First-principles data

1. CAuClSe (Cmcm, orthorhombic), -1.5% biaxial strain in the (010) plane, other dimensions held: TASK directional harmonic mean hole mass ⟨1/mh*⟩⁻¹ 1.274 m0
2. C6H6N4O2 (P-1), +3% biaxial strain in the (001) plane, other dimensions held: HISS theoretical band gap 4.74 eV